| formula | system | theory | remark | shortest bond length Zr-O [Å] | longest bond length Zr-O [Å] | bond length Zr-N (to the adsorbate) [Å] |
|---|---|---|---|---|---|---|
| hydroxylated monoclinic ZrO2(-111), with 4.5 bridging OH per nm² | surface Zr atom (bonded to 6 O, and to N of the adsorbate; 1.5 Å below the adsorbate-free surface's top heavy atom) beside the adsorbed product of the step O-Zr(C5H5)(NMe2)2* → O-ZrH(C5H5)(NMe2)* + MeN=CH2 (earlier: ZrCp(NMe2)3 binds at O-H and loses NMe2 as HNMe2), coverage 0.75 per nm² | r2SCAN+rVV10 | the product may have lower forms | 2.08 | 2.31 | 2.48 |